Simulation summary

## Ru2ZnB2 (Cmmm)
r²SCAN results
volumetric mass density: 9.15 g cm⁻³
energy above the lowest-energy combination of other phases: 91 meV/atom
E_coh: 5.51 eV/atom
DOS at the Fermi level: 0.35 per eV per atom

## Li2LuYTe4 (P-3m1)
r2SCAN+rVV10 results
volumetric mass density: 5.90 g cm⁻³
energy above the lowest-energy combination of other phases: 1 meV/atom
E_coh: 4.27 eV/atom